Calculated properties

## hydroxylated α-cristobalite SiO2(101) (single silanols, 4.9 OH/nm²), reaction Zn-O-H* + AlMe3 → Zn-O-AlMe2* + CH4 (next cycle's ligand exchange; following O-H* + ZnMe2 → O-ZnMe* + CH4 and then O-ZnMe* + H2O → O-Zn(OH)* + CH4; the grafted Zn is bonded to one O and one OH of the surface), simulation cell of area 1.63 nm²
transition-state theory on HSE06-D3(BJ)//r2SCAN+rVV10 results
remark: r2SCAN+rVV10 missed its lab check on barriers
log10 of the rate constant of crossing the barrier in s⁻¹ (from the adsorbed state, 100 °C): -0.4
log10 of the rate constant of crossing the barrier in s⁻¹ (from the adsorbed state, 200 °C): 2.6
log10 of the rate constant of crossing the barrier in s⁻¹ (from the adsorbed state, 300 °C): 4.5
log10 of the rate constant of crossing the barrier in s⁻¹ (from the adsorbed state, 400 °C): 5.9